Computed values

Calculations on a Zn atom (neighbours O at 1.97, 1.98 and 2.12 Å; H at 1.60 Å; nearest metal Zn at 2.59 Å; 1.6 Å from the defect) at interstitial H (charge -1; as H on metal; nearest metals Zn at 1.6 Å, Zn at 1.7 Å, In at 2.7 Å, In at 3.4 Å and Ga at 3.6 Å) in amorphous 5:1:6 indium-gallium-zinc oxide with HSE06 ΔSCF on r²SCAN geometries (remark: not checked against measurements; a learned potential made the glass; usually not the lowest form at this charge; includes a lasting rearrangement of the glass; without the cell's charged background, about 0.2 eV higher per unit of positive charge) yield a Zn 2p core-level binding energy shift relative to the Zn average in the defect-free film of 0.15 eV. Calculations on a-In-Ga-Zn-O (In:Ga:Zn = 4:1:1) containing an Cl_i defect (at a site where it rests at charge -1 as a chloride ion, with Cl bonded to Zn at 2.53 Å, In at 2.68 Å, In at 2.71 Å, In at 2.93 Å, Fermi level at the conduction band minimum, against ½Cl2) with HSE06 (relaxed in HSE06) (remark: a learned potential made the glass; not checked against measurements; one site in one model) yield a defect formation energy E^f[X^q] for q = -1 of -0.89 eV. With r²SCAN+rVV10//rev-vdW-DF2, we obtain for the reaction Ti(N(CH3)2)4* + H* → Ti(N(CH3)2)3* + HN(CH3)2* on Al-terminated Al3Ti(110) (remark: this method puts whole depositions too far uphill) an energy change of the surface reaction, each species adsorbed on its own of -1.32 eV. Calculations on a free-standing (101) film of 6 cation layers cut from tetragonal (P42/nmc) ZrO2 (indexed on a 3.6 × 3.6 × 5.2 Å cell, bare, doped with 1 Ge for Zr per 45 Å² cell, dopants in the outermost cation layer) with r²SCAN+rVV10 (remark: this method missed its lab check) yield a segregation energy from the film's middle (negative if favorable) of 0.014 eV per Ge. With r²SCAN with HSE06 band edges + a hydrogenic model with r²SCAN's band mass, we obtain for Ta incorporated on the Si sublattice in beta-carborundum (best-case growth conditions for incorporation, μ_Ta = -1.35 eV and μ_Si = -0.59 eV with the elemental standard states as zero) (remark: not checked against measurements) a charge-state 0 formation energy (EF at the VB maximum) of 3.72 eV. With r²SCAN+rVV10, we obtain for strontium-doped ZrO2 in the polar Pca2_1 phase, Sr on 3.12% of cation sites with compensating V_O on 1.56% of O sites (biaxially strained (+3%) (001) film, single Zr31SrO63 SQS, coherent polarization reversal, O-crossing path through Pbcm (cation planes traversed)) a volume per cation at the transition state of 34.36 Å³ and a calculated energy band gap (at the transition state) of 3.2 eV. Calculations on the step along [010] on the (100) surface of Rh in Fm-3m (unreconstructed, one layer high) with RPBE on rescaled PBEsol geometries (remark: not checked against measurements; not resolved from the numerical error) yield a step-step interaction coefficient A (energy per unit length A/w², terrace width w) of 77 meV Å. Calculations on an O atom (bonded to 3 In and 1 Zn; 2.46 Å from the defect) at interstitial H (charge -1; as H on metal; nearest metals In at 1.9 Å, In at 2.1 Å, Ga at 2.2 Å, Zn at 3.0 Å and Zn at 3.1 Å) in amorphous In-Ga-Zn oxide (In:Ga:Zn = 5:1:3) with LAK on r²SCAN geometries (remark: such values missed their lab check; a learned potential made the glass; usually not the lowest form at this charge) yield an electric quadrupole coupling constant C_Q of the O-17 nucleus of 3.19 MHz. Calculations on Sb on Ti's site in Pb2ZrTiO6 in R3m with DD-RSH-CAM (remark: this charge state isn't settled) yield a Sb–O nearest-neighbour bond length for charge +1 of 1.96 Å, an off-centre displacement of the Sb atom at charge +1 of 0.13 Å, a Sb–O nearest-neighbour bond length for charge 0 of 1.95 Å, an off-centre displacement of the Sb atom at charge 0 of 0.12 Å, a Sb–O nearest-neighbour bond length for charge -1 of 2.03 Å and an off-centre displacement of the Sb atom at charge -1 of 0.14 Å. With r2SCAN, we obtain for a Zn atom (bonded to 4 O; 2.99 Å from the defect) at interstitial H (charge +1; as a hydroxyl; nearest metals In at 2.6 Å, In at 2.6 Å, Zn at 2.8 Å, In at 2.8 Å and Zn at 3.0 Å) in amorphous InGaZnO4 of low density (4.75 g/cm³) (remark: such values missed their lab check; a learned potential made the glass) a C_Q(⁶⁷Zn) of 24.1 MHz and an electric field gradient asymmetry parameter of 0.52. Calculations on the reaction CH3CCHC(CH3)O* → CH3CCHCCH3* + O* on Co/Si-terminated CoSi(100) with rev-vdW-DF2 yield a stretched C-O bond length in the TS geometry (bond breaking) of 2.10 Å, a modulus of the imaginary harmonic frequency of the transition structure on a rigid slab of 215 cm^-1, a q_Bader(ads) at the TS of -2.06 e and a zero-point vibrational energy correction to the forward reaction barrier of -0.04 eV. Calculations on gaseous PbOCl2 (name: dichlorooxolead) with ωB97X-D3(BJ) yield a Pb–O separation of 1.891 Å, a Pb–Cl distance (center to ligand) of 2.370 Å, an angle Cl-Pb-Cl of 100 degrees and a θ(Cl–Pb–O) of 130 degrees. Calculations on a C atom (in a molecule with no bond to the surface; bonded to 3 H and Si; one of 3 alike) of intact adsorbed SiMe3(NEt2) on α-cristobalite SiO2(101) surface with 4.9 single silanol groups per nm² (at a coverage of 0.61/nm²) with r²SCAN on r²SCAN+rVV10 geometries yield an initial-state Bader charge of C (no core hole) of -0.69 e, a q_Bader(C) with the core hole (hole charge included) of -1.42 e, a change in adsorbate Bader electron population from the ground state to the core-hole state (overestimates electron transfer) of 0.05 and a highest minus lowest initial-state C 1s core-level shift (CLS) among like atoms of 0.13 eV. Calculations on carbon trapped by the silicon vacancy in orthorhombic iridium monosilicide (IrSi) in Pnma with r²SCAN+rVV10 on rescaled r²SCAN geometries (remark: not checked against measurements) yield a base-10 logarithm of the number of vacancies per host atom needed to bind half of the carbon atoms at 100 °C of -27.7, a base-10 logarithm of the number of vacancies per host atom needed to bind half of the carbon atoms at 400 °C of -15.7 and a base-10 logarithm of the number of vacancies per host atom needed to bind half of the carbon atoms at 800 °C of -10.1. Calculations on an F atom (bonded to H, and to Ru of the surface; donating an H bond to O) of intact adsorbed HF on (2×2)-O/Ru(0001) (0.25 ML, hcp hollow) (at a coverage of 0.99/nm²) with r²SCAN on r²SCAN+rVV10 geometries yield an initial-state Bader charge of F (no core hole) of -0.78 e, a q_Bader(F) with the core hole (hole charge included) of -0.28 e and a change in adsorbate Bader electron population from the ground state to the core-hole state (overestimates electron transfer) of 0.27. Calculations on the process e⁻ + NClBr → NBr⁻ + Cl (DEA, gas phase, product anion as loosely associated fragments) with PBE0-D3(BJ)//ωB97X-D3(BJ) (remark: not checked against measurements) yield a reaction threshold energy from thermochemistry at 0 K of 1.04 eV. Calculations on the reaction H(g) + Cl* → HCl(g) (abstraction by a radical) at a surface Si atom on Si(111) surface covered with adsorbed chlorine (periodic surface cell, 1.15 nm²) with transition-state theory on RPBE//r²SCAN+rVV10 (remark: r2SCAN+rVV10 missed its lab check on barriers) yield a log10 r (r in s⁻¹ per free site), from the gas phase at 1 Torr and 400 °C of 4.2, a log10 r (r in s⁻¹ per free site), from the gas phase at 1 Torr and 600 °C of 4.6, a log10 r (r in s⁻¹ per free site), from the gas phase at 1 Torr and 800 °C of 4.9 and a log10 r (r in s⁻¹ per free site), from the gas phase at 1 Torr and 1000 °C of 5.2. Calculations on rs-AlN with 33.3 cation% Ca and 16.7 cation% V (0 GPa, Al24Ca16V8N48 quasirandom supercell, single configuration) with LDA (remark: the same calculation in r2SCAN+rVV10 missed its lab check) yield a total energy relative to the wurtzite structure of 34.9 meV per formula unit. With RPBE ΔSCF on r²SCAN+rVV10 geometries, we obtain for a B atom (bonded to 3 Cl, and to O of the surface) of intact adsorbed BCl3 on p(2×2)-O/Ir(111) (0.25 ML, fcc hollow) (at a coverage of 0.98/nm²) (remark: its lab check passed, but had no case like this; partly dissociated, with a bond stretched by over 18%; a bond of the surface opens) a binding energy of the B 1s photoemission line (zero at the Fermi level, calibrated using one measured line) of 191.32 eV. With PBEsol on HSE06 geometries, we obtain for a pair made of an Al vacancy and Si incorporated on the Al sublattice in alpha-aluminum(III) oxide in R-3c (charge 0, spin 1, about C1 symmetry, nucleus: Al with 6 O at 1.84 to 1.99 Å, 1.87 Å from the atom with the most spin, mean of 2 alike) (remark: the isotropic part lacks core polarization) a ²⁷Al isotropic hyperfine coupling constant of -8.11 MHz and a ²⁷Al dipolar hyperfine coupling b (A∥ = a_iso + 2b) of 0.46 MHz. With ωB97M-V//ωB97X-D3(BJ), we obtain for the gas-phase dissociative ionization e⁻ + Mg(iPr-amd) → Mg + iPr-amd⁺ (rearranged) + 2 e⁻ (iPr-amd: N,N'-diisopropylacetamidinato) (remark: not checked against measurements) a reaction threshold energy from thermochemistry at 0 K of 7.79 eV. With r²SCAN on r²SCAN+rVV10 geometries, we obtain for a surface Y atom (bonded to 5 O, and to C of the adsorbate; 1.3 Å below the adsorbate-free surface's top heavy atom) beside the adsorbed product of the step OH* + aniline → NHPh* + H2O on bixbyite-phase Y2O3(111) after hydroxylation, with 3.1 OH/nm² in bridging positions (at a coverage of 0.52/nm²) (remark: the product may have lower forms) an initial-state Bader charge of Y (no core hole) of 2.19 e and a q_Bader(Y) with the core hole (hole charge included) of 2.50 e. With PBEsol (partly with r²SCAN force constants) + T-matrix and Boltzmann transport, we obtain for Ta incorporated on the Ge sublattice in zinc blende GeSi (ordered model, q = -1, spin moment 2 μB, without phonon-carrier scattering) (remark: the same calculation in r2SCAN missed its lab check on dopants that give free carriers; leaves out scattering by the defect's spin or reorientation; from a small supercell, whose images affect the defect strongly; the real, disordered material conducts heat much less well) a phononic thermal conductivity at room temperature with 1 × 10¹⁷ defects per cubic centimeter of 107 W m-1 K-1, a lattice component of the thermal conductivity at room temperature with 1 × 10¹⁸ defects per cm³ of 97.9 W m-1 K-1, a lattice thermal conductivity at room temperature for a defect concentration of 1 × 10¹⁹ cm⁻³ of 70.8 W m-1 K-1, a lattice heat conductivity for 1 × 10²⁰ defects per cubic centimetre at room temperature of 34.6 W m-1 K-1 and a phonon thermal conductivity at room temperature and a defect density of 1 × 10²¹ cm⁻³ of 12.1 W m-1 K-1. Calculations on the reaction Ru(tmm)(CO)3 → Ru(CO)3* + tmm* (Ru(tmm)(CO)3 = tricarbonyl(trimethylenemethane)ruthenium) at a full inhibitor layer of CF3COOH (bound by CF3COOH → C2O2F3* + ½ H2; 6.1 per nm²) on bare Cu(111) slab (simulation cell cross-section 1.48 nm²) with optB88-vdW//r²SCAN+rVV10 (remark: not checked against measurements; a surface atom is drawn up, over an unknown barrier; from a constrained structure, not a true saddle) yield an apparent activation energy relative to the separated reactants of 2.67 eV, an activation barrier from the adsorbed state of 3.11 eV and a change in transition-state energy on inhibition, inhibited minus uninhibited, most favourable site on each surface of 2.77 eV. With rev-vdW-DF2//PBE0-D3(BJ), we obtain for the gas-phase reaction Nb((CH3)3CN)(N(CH3)2)3 → NbH((CH3)3CN)(N(CH3)2)2 + CH3NCH2 (remark: not checked against measurements) a ΔrH(298 K) of 172.3 kJ mol⁻¹. With r²SCAN+rVV10, we obtain for Pca2_1 HfO2:Si with 3.12% Si on the cation sublattice and 1.56% uncompensated O vacancies on the O sublattice (0 GPa, one Hf31SiO63 quasirandom supercell, spatially uniform +P to −P switching, cross-plane oxygen motion through Pbcm) a mean distance moved by the anions relative to the cations of 0.727 Å and an anion effective charge Z_eff averaged over its displacement of -2.09 e. Calculations on the ionizing electron–CoCl2(NH3) collision in the gas phase that yields the CoCl2 cation, a neutral NH3 fragment and 2 free electrons with r²SCAN-D4//ωB97X-D3(BJ) (remark: not checked against measurements) yield a reaction threshold energy from thermochemistry at 0 K of 11.06 eV. With rev-vdW-DF2, we obtain for N(CH3)2* + H2O* → HN(CH3)2* + OH* on Mo(111) (remark: not checked against measurements) an energy change of the surface reaction, each species adsorbed on its own of -0.45 eV. Calculations on Mo migration by the vacancy mechanism in Ti5Si3 in P63/mcm (on Ti's site, paired with a vacancy of Ti) with PBEsol on r²SCAN geometries (remark: the same calculation in r2SCAN missed its lab check; a lower path may be missing) yield an activation energy of diffusion at a fixed vacancy concentration of 3.06 eV. With PBEsol, we obtain for polar orthorhombic (Pca21) HfO2 with Al on 3.12% of the cation sites, Gd on 3.12% of the cation sites and compensating vacancies on 1.56% of the O sites (stress-free, one quasi-random Hf30AlGdO63 cell, single domain, axis 1 the long one and 3 along the polarization as counted from fluorite) (remark: not checked against measurements) a second-order elastic constant C11 of 343 GPa, a second-order elastic constant C22 of 380 GPa, a second-order elastic constant C33 of 378 GPa, a second-order elastic constant C23 of 127 GPa, a second-order elastic constant C13 of 105 GPa and a second-order elastic constant C12 of 136 GPa. Calculations on a neutral Ti vacancy in orthorhombic titanium disilicide (TiSi2) in Fddd (chemical potentials bounded by the elemental phases or spontaneous vacancy formation, competing compounds not considered) with RPBE on r²SCAN geometries (remark: not checked against measurements) yield a formation energy in the Ti-rich limit of 3.81 eV and a formation energy in the Si-rich limit of 2.26 eV. With HSE06-D3(BJ) on r²SCAN+rVV10 geometries, we obtain for one Cl atom on free-standing pristine monolayer h-BN (where it lands) a total magnetic moment μ_tot (spin contribution) of 1 μB and a calculated HOMO–LUMO gap at the Γ point in a periodic sheet of 72 atoms of 1.72 eV.